DFT results

Q: What does DFT (PBE) give for the (001) surface of CdHfO3 (space group C2/m) (21.2 Å film)?
A: The nearest-neighbor distance averaged over all atoms is 2.070 Å, the separation of the film's two opposite outermost atomic planes is 18.74 Å and the shortest interatomic distance is 1.897 Å.

Task: estimate the DFT (PBE) result for the (100) surface of Li2Mg (space group Cmcm) (7.3 Å film).
Answer: nearest-neighbor distance averaged over all atoms 2.820 Å, separation of the film's two opposite outermost atomic planes 4.967 Å and shortest interatomic distance 2.727 Å

Q: What does DFT (PBE) give for an atomically thin sheet of In3TeSeS?
A: The nearest-neighbor distance averaged over all atoms is 2.661 Å, the out-of-plane distance between the outermost atoms is 5.902 Å, the a is 4.136 Å, the cell parameter along the b axis is 21.36 Å, the mean bond length at the Se site for 3-fold coordination is 2.680 Å and the mean bond length at the Te site for 3-fold coordination is 2.858 Å.

Q: What does DFT (PBEsol) give for the (1 1 0) surface plane of orthorhombic Ti2TaAl3 (space group Pmmm) (6.9 Å film)?
A: The nearest-neighbor distance averaged over all atoms is 2.732 Å, the separation of the film's two opposite outermost atomic planes is 4.881 Å and the shortest interatomic distance is 2.678 Å.

Task: estimate the DFT (PBE) result for the (11-20) surface of SnSe2 (space group P6222) (10.0 Å film).
Answer: nearest-neighbor distance averaged over all atoms 2.552 Å, separation of the film's two opposite outermost atomic planes 7.744 Å and shortest interatomic distance 2.314 Å

Q: What does DFT (PBE) give for the (100) surface of TiMoSi2 (space group Pmn21) (4.0 Å film)?
A: The nearest-neighbor distance averaged over all atoms is 2.513 Å, the separation of the film's two opposite outermost atomic planes is 2.302 Å and the shortest interatomic distance is 2.506 Å.

Q: What does DFT (PBE) give for the (0 1 0) surface plane of orthorhombic TaNbP2 (space group Imm2) (10.0 Å film)?
A: The nearest-neighbor distance averaged over all atoms is 2.481 Å, the separation of the film's two opposite outermost atomic planes is 8.496 Å and the shortest interatomic distance is 2.392 Å.

Task: estimate the DFT (PBE) result for the (1 0 0) surface plane of orthorhombic Al5PAs4 (space group Imm2) (6.0 Å film).
Answer: nearest-neighbor distance averaged over all atoms 2.425 Å, separation of the film's two opposite outermost atomic planes 4.527 Å and shortest interatomic distance 2.339 Å

Task: estimate the r2SCAN meta-GGA result for the (0 1 0) surface plane of orthorhombic HfTiS4 (space group Cmmm) (16.8 Å film).
Answer: nearest-neighbor distance averaged over all atoms 2.379 Å, separation of the film's two opposite outermost atomic planes 16.39 Å and shortest interatomic distance 2.295 Å

Task: estimate the r2SCAN meta-GGA result for the (0 1 0) surface plane of orthorhombic aluminum niobate (AlNbO4) (space group Pbcn) (5.6 Å film).
Answer: nearest-neighbor distance averaged over all atoms 1.795 Å, separation of the film's two opposite outermost atomic planes 4.397 Å and shortest interatomic distance 1.755 Å

Q: What does DFT (PBEsol) give for a slab model of the (10-10) surface of Ag3In (about 8 Å thick, with Au for the outermost In)?
A: The nearest-neighbor distance averaged over all atoms is 2.812 Å, the out-of-plane distance between the outermost atoms is 5.999 Å and the nearest-neighbor distance between a substituted site and the rest of the film is 2.800 Å.

Task: estimate the DFT (PBE) result for the (1 0 0) surface plane of beta-AlGaO3 (10.4 Å film).
Answer: nearest-neighbor distance averaged over all atoms 1.848 Å, separation of the film's two opposite outermost atomic planes 9.462 Å and shortest interatomic distance 1.777 Å

Task: estimate the r2SCAN meta-GGA result for the (1 0 1) surface plane of tetragonal thallium monoselenide (space group I4/mcm) (10.8 Å film).
Answer: nearest-neighbor distance averaged over all atoms 2.761 Å, separation of the film's two opposite outermost atomic planes 8.958 Å and shortest interatomic distance 2.497 Å

Q: What does rev-vdW-DF2 give for an atomically thin sheet of rhombohedral CoSb2Te4 (space group R-3m) (2 layers)?
A: The nearest-neighbor distance averaged over all atoms is 2.841 Å, the out-of-plane distance between the outermost atoms is 23.95 Å and the average layer spacing d_avg is 13.44 Å.

Task: estimate the DFT (PBEsol) result for the (110) surface of rock-salt InP (space group Fm-3m) (5.8 Å film).
Answer: nearest-neighbor distance averaged over all atoms 2.678 Å, separation of the film's two opposite outermost atomic planes 3.775 Å and shortest interatomic distance 2.659 Å

Q: What does DFT (PBEsol) give for the (0 1 0) surface plane of monoclinic Al6AsP2Sb3 (space group Cm) (12.4 Å film)?
A: The nearest-neighbor distance averaged over all atoms is 2.449 Å, the separation of the film's two opposite outermost atomic planes is 11.50 Å and the shortest interatomic distance is 2.337 Å.

Task: estimate the PBE+D3(BJ) result for an atomically thin sheet of monoclinic molybdenum ditelluride (MoTe2) (space group P2_1/m) (2 layers).
Answer: nearest-neighbor distance averaged over all atoms 2.732 Å, out-of-plane distance between the outermost atoms 10.86 Å and average layer spacing d_avg 6.741 Å

Task: estimate the r2SCAN meta-GGA result for the (1 0 0) surface plane of tetragonal PtNiAl2 (space group I4/mmm) (6.2 Å film).
Answer: nearest-neighbor distance averaged over all atoms 2.502 Å, separation of the film's two opposite outermost atomic planes 4.361 Å and shortest interatomic distance 2.410 Å

Task: estimate the DFT (PBEsol) result for the (1 0 0) surface plane of tetragonal Ag2NiSn (space group P4/nmm) (6.3 Å film).
Answer: nearest-neighbor distance averaged over all atoms 2.636 Å, separation of the film's two opposite outermost atomic planes 4.493 Å and shortest interatomic distance 2.516 Å

Q: What does PBE+D3(BJ) give for an atomically thin sheet of hexagonal niobium disulfide (NbS2) (space group P6_3mc) (3 layers)?
A: The nearest-neighbor distance averaged over all atoms is 2.468 Å, the out-of-plane distance between the outermost atoms is 14.84 Å and the average layer spacing d_avg is 5.865 Å.

Q: What does DFT (PBE) give for the (1 1 0) surface plane of tetragonal Mg2CdZnO4 (space group P4mm) (11.1 Å film)?
A: The nearest-neighbor distance averaged over all atoms is 2.107 Å, the separation of the film's two opposite outermost atomic planes is 9.442 Å and the shortest interatomic distance is 1.996 Å.

Task: estimate the DFT (PBEsol) result for the (0001) surface plane of 4H-gold (space group P6_3/mmc) (7.2 Å film).
Answer: nearest-neighbor distance averaged over all atoms 2.866 Å, separation of the film's two opposite outermost atomic planes 4.776 Å and shortest interatomic distance 2.866 Å

Q: What does r2SCAN meta-GGA give for the (11-20) surface plane of trigonal Ga2PSb (space group P3m1) (6.1 Å film)?
A: The nearest-neighbor distance averaged over all atoms is 2.410 Å, the separation of the film's two opposite outermost atomic planes is 4.854 Å and the shortest interatomic distance is 2.305 Å.

Q: What does DFT (PBE) give for the (11-20) surface plane of trigonal InAlSb2 (space group P3m1) (9.1 Å film)?
A: The nearest-neighbor distance averaged over all atoms is 2.720 Å, the separation of the film's two opposite outermost atomic planes is 7.609 Å and the shortest interatomic distance is 2.658 Å.

Q: What does r2SCAN meta-GGA give for the (0 0 1) surface plane of rock-salt calcium selenide (space group Fm-3m) (11.8 Å film)?
A: The nearest-neighbor distance averaged over all atoms is 2.938 Å, the separation of the film's two opposite outermost atomic planes is 9.014 Å and the shortest interatomic distance is 2.903 Å.

Q: What does DFT-LDA give for the (010) surface of GeSiN2O (space group Cc) (5.6 Å film)?
A: The nearest-neighbor distance averaged over all atoms is 1.673 Å, the separation of the film's two opposite outermost atomic planes is 4.285 Å and the shortest interatomic distance is 1.617 Å.

Task: estimate the DFT (PBEsol) result for the (11-20) surface plane of rhombohedral CdSnSbBi (space group R3m) (7.0 Å film).
Answer: nearest-neighbor distance averaged over all atoms 2.816 Å, separation of the film's two opposite outermost atomic planes 5.341 Å and shortest interatomic distance 2.764 Å

Task: estimate the DFT (PBE) result for the (11-20) surface of Ge3C (space group P63mc) (3.7 Å film).
Answer: nearest-neighbor distance averaged over all atoms 2.029 Å, separation of the film's two opposite outermost atomic planes 2.983 Å and shortest interatomic distance 1.878 Å

Task: estimate the DFT (PBEsol) result for the (11-20) surface plane of trigonal Mg4S3Te (space group P3m1) (8.3 Å film).
Answer: nearest-neighbor distance averaged over all atoms 2.432 Å, separation of the film's two opposite outermost atomic planes 7.481 Å and shortest interatomic distance 2.348 Å

Task: estimate the r2SCAN meta-GGA result for the (0 1 0) surface plane of monoclinic In3GaP4 (space group Cm) (6.1 Å film).
Answer: nearest-neighbor distance averaged over all atoms 2.440 Å, separation of the film's two opposite outermost atomic planes 4.639 Å and shortest interatomic distance 2.308 Å

Q: What does DFT (PBEsol) give for the (10-10) surface plane of trigonal AgPd2AuSn2 (space group P-3m1) (16.1 Å film)?
A: The nearest-neighbor distance averaged over all atoms is 2.715 Å, the separation of the film's two opposite outermost atomic planes is 15.61 Å and the shortest interatomic distance is 2.579 Å.

Task: estimate the DFT (PBE) result for the (10-10) surface plane of ε-tantalum nitride (space group P-62m) (15.1 Å film).
Answer: nearest-neighbor distance averaged over all atoms 2.047 Å, separation of the film's two opposite outermost atomic planes 13.57 Å and shortest interatomic distance 1.927 Å